Simulation summary

- orthorhombic yttrium rhenium osmium boride (YReOs<sub>2</sub>B<sub>2</sub>) (space group Cmmm): BEEF-vdW enthalpy of formation -0.27 eV per atom
- double perovskite Cs<sub>2</sub>NaVCl<sub>6</sub>: PBE enthalpy of formation -1.74 eV per atom
- tetragonal potassium aluminum fluoride (KAl<sub>2</sub>F<sub>7</sub>) (space group I4/mmm): r2SCAN enthalpy of formation -3.52 eV per atom
- MnCoIrSi (space group P4/nmm): r2SCAN enthalpy of formation -0.57 eV per atom
- rhombohedral sodium copper sulfide (Na<sub>2</sub>Cu<sub>7</sub>S<sub>8</sub>) (space group R-3m): r2SCAN enthalpy of formation -0.47 eV per atom
- orthorhombic sodium chromium fluoride (NaCr<sub>2</sub>F<sub>6</sub>) (space group Pmn2<sub>1</sub>): r2SCAN enthalpy of formation -2.96 eV per atom
- tetragonal sodium copper sulfide (NaCu<sub>2</sub>S<sub>2</sub>) (space group I4/mmm): r2SCAN enthalpy of formation -0.59 eV per atom
- trigonal lutetium gallium nitride (LuGaN<sub>2</sub>) (space group P3m1): r2SCAN enthalpy of formation -1.14 eV per atom